Simulation summary

HISS predicts that Al3 As1 Bi4 In2 (space group R3m) has an average DOS within approximately ±0.2 eV of the Fermi level of 0.029 states/eV per atom. DFT-LDA predicts that Os1 Re7 (space group P-6m2) has a formation enthalpy of 0.0 eV per atom. r²SCAN+SOC predicts that Au4 Br1 Cl1 K6 (space group I4/mmm) has a calculated E_gap of 0.5 eV. DFT (PBEsol) gives Mn3 Mo1 (space group Immm) (ε_biax = -1.6% in the (001) plane) a unit-cell parameter a of 3.006 angstrom, a lattice constant b of 3.914 angstrom, a c-axis length of 7.986 angstrom, a crystal density of 9.218 g/cm3, a mean NN distance of 2.468 angstrom and a smallest first-neighbour distance of molybdenum of 2.467 angstrom.